Computed values

Formula, Space group, System, Functional, Remark, Result
LaNi2Al3, "P6/mmm, No. 191", -, r2SCAN+SOC, -, average DOS within approximately ±0.4 eV of the Fermi level 0.623 states/eV per atom
L21 MnCo2Si, -, "Rh atom occupying a Mn lattice site, 1 in 8", DFT (PBEsol), -, average DOS within approximately ±0.4 eV of the Fermi level 0.469 states/eV per atom; DOS spin polarization near E_F 30.71 %; net μ_spin per cell 37.99 μ_B; highest spin magnetic moment among all atomic sites 2.917 μ_B
InGaAl2O6, "C2/c, No. 15", "(001) surface plane, 7.8 Å film", DFT (r2SCAN), -, conduction band minimum below the vacuum level 5.02 eV
HfZrRuRh, "F-43m, No. 216", "neutral Zr antisite on the Hf site, 32-atom cell, from the pure elements", DFT (r2SCAN), -, defect formation enthalpy ΔH_f 0.20 eV
Co5RuGe2Si, "Amm2, No. 38", -, PET-OMat-S (machine-learned potential), -, average volume per atom 12.0 Å³/atom
Li3ClI2, "Imm2, No. 44", "neutral Cl-site vacancy, 30-atom cell, from the pure elements", DFT (PBEsol), -, defect formation enthalpy ΔH_f 4.60 eV
Rh4InSn6, "I-42m, No. 121", -, MACE-MPA-0 (machine-learned potential), -, frequency of the lowest Γ-point optical mode (negative values denote imaginary frequencies) 52.44 1/cm
Sc4Pd2Al, "R-3m, No. 166", "(0001) surface plane, 7.3 Å film", MS-B86bl, -, average DOS within approximately ±0.2 eV of the Fermi level 0.810 states/eV per atom
Sc5Se4S, "Immm, No. 71", "neutral Sc-site vacancy (site 3 of 3), 30-atom cell", DFT (r2SCAN), -, average DOS within approximately ±0.4 eV of the Fermi level 0.557 states/eV per atom
hafnium triselenide (HfSe3), "P21/m, No. 11", "Co atom occupying a Se lattice site (site 1 of 3), 1 in 24", r2SCAN+rVV10, -, cell length a 5.288 Å; lattice parameter b 3.723 Å; c-axis length 9.483 Å; mean dopant–nearest-neighbour distance 2.352 Å; relative variation of the volume per atom -1.856 %
Ta2Ru, "I4/mmm, No. 139", -, hybrid DFT (HSE06), doubtful: it includes the strain energy of another functional's geometry, E_f -0.44 eV per atom
ZrAu, "P4/mmm, No. 123", "Pt atom occupying an Au lattice site, 1 in 16", DFT (r2SCAN), -, average DOS within approximately ±0.4 eV of the Fermi level 0.965 states/eV per atom
Y3Fe2B2N3, "I4/mmm, No. 139", "(100) surface plane, 5.1 Å film", DFT-LDA, -, magnetic moment 0.32 μB per atom
Ba3Ge2Si2, "Immm, No. 71", "neutral Si-site vacancy, 35-atom cell", DFT (r2SCAN), -, average DOS within approximately ±0.4 eV of the Fermi level 0.413 states/eV per atom
Ti3RuZn2, "P4/mmm, No. 123", -, r2SCAN-L, -, average DOS within approximately ±0.2 eV of the Fermi level 0.448 states/eV per atom
Zr6NbRh5, "C2/m, No. 12", "Sc atom occupying a Zr lattice site (next to 2 Nb and 6 Rh), 1 in 12", DFT (r2SCAN), -, cell length a 8.142 Å; lattice parameter b 13.80 Å; c-axis length 4.631 Å; average distance from the dopant site to its 8 nearest neighbors 2.863 Å; relative variation of the volume per atom -0.377 %